{"compound": "OH-terminated α-cristobalite SiO2(101) with 4.9 OH nm⁻² as single silanols", "system": "reaction O-H* + BCl3 + NH3 → O-BCl2* + NH3·HCl (first ligand exchange), lateral cell size 1.63 nm²", "method": "RPBE//r2SCAN+rVV10", "remark": "not checked against measurements", "co-adsorption energy of both molecules before reaction (negative if bound) [eV]": -0.07, "reaction energy (from the separated reactants to the adsorbed products, before desorption) [eV]": -1.06}
{"compound": "Cl/NH-terminated β-Si3N4(0001) (6.0 Cl/nm², 6.0 NH/nm²)", "system": "etch step (*N)2(*NH)SiCl + HCl(g) + H2O(g) → (*N)2SiCl2···*NH2 + H2O(g) (HCl adding across the Si-N back bond (to *NH), with H2O as the proton's relay), 1.50 nm² slab model", "method": "HSE06-D3(BJ)//r2SCAN+rVV10 with a CCSD(T) cluster correction", "remark": "not checked against measurements", "co-adsorption energy of both molecules before reaction (negative if bound) [eV]": -0.50, "reaction energy (from the separated reactants to the separated products) [eV]": 1.87}